Compound & Space group & Case & Functional & Computed bandgap [eV] \\
\hline
ScBiAu₂O₄ & P3̄m1 & on the lattice of Au2BiGaO4 & PBEsol & 0.6 \\
VMoS₄ & - & 2D form, on the lattice of HfVS4 & PBE & 0.0 \\